Simulation summary

DFT (PBEsol) gives HfTi2Sn in Pmmm a Poisson's ratio (Hill average) of 0.290, a longitudinal speed of sound in a polycrystal of 4.710 km/s, a transverse speed of sound in a polycrystal of 2.563 km/s and an elastic Debye temperature of 320.7 K.

GAM predicts that ZrPd₃B in Pm3̄m has a Poisson's ratio (Hill average) of 0.378, a longitudinal speed of sound in a polycrystal of 4.952 km/s, a transverse speed of sound in a polycrystal of 2.194 km/s and an elastic Debye temperature of 297.6 K.